At the PBE level, MnBi (P63/mmc) (spins ferromagnetic) shows a computed band gap of 0.00 eV. Experiment gives MnBi (low-temperature phase, NiAs type, P63/mmc) a band gap of 0 eV (metallic, no gap).